Simulation summary

According to r2SCAN+rVV10, the band of the umbrella of CH3 bonded to Si (3 modes per cell) at the reacting site before the step O-SiMe3* + [AlMe2(OiPr)]2 → O-Al2Me3(OiPr)2* + SiMe4 (earlier: SiMe3(NMe2) binds at O-H and loses NMe2 as HNMe2) on α-cristobalite SiO2(101) with 4.9 single silanols per nm² (1.6 nm² cell) (remark: such values missed their lab check in r2SCAN+rVV10) has a harmonic wavenumber (intensity-weighted mean) of 1272 cm-1 and a harmonic wavenumber with D in place of H of 1013 cm-1.